With the RPA on formation and cohesion (on r²SCAN's orbitals), we obtain for Fe₃Co₅ (Cmmm) a cohesive energy by the RPA of 4.28 eV per atom.
With the RPA on formation and cohesion (on r²SCAN's orbitals), we obtain for Sc₈ZrN₆ (R3̄) a cohesive energy by the RPA of 6.04 eV per atom.
With the RPA on formation and cohesion (on r²SCAN's orbitals), we obtain for Co₂AlSn (Fm3̄m) a cohesive energy by the RPA of 3.91 eV per atom.
Calculations on Zr₂Al₄C₅ (R3̄m) with the RPA on formation and cohesion (on r²SCAN's orbitals) yield a cohesive energy by the RPA of 6.03 eV per atom.
Calculations on Cd₂TiO₄ (Fd3̄m) with the RPA on formation and cohesion (on r²SCAN's orbitals) yield a cohesive energy by the RPA of 4.41 eV per atom.
Calculations on arsenopyrite-type FeAsSe with the RPA on formation and cohesion (on r²SCAN's orbitals) yield a cohesive energy by the RPA of 3.49 eV per atom.
Calculations on MnAl2Si (P63/mmc) with the RPA on formation and cohesion (on r²SCAN's orbitals) yield a cohesive energy by the RPA of 3.58 eV per atom.
Calculations on MoSi2-type Zr₂Pd with the RPA on formation and cohesion (on r²SCAN's orbitals) yield a cohesive energy by the RPA of 5.66 eV per atom.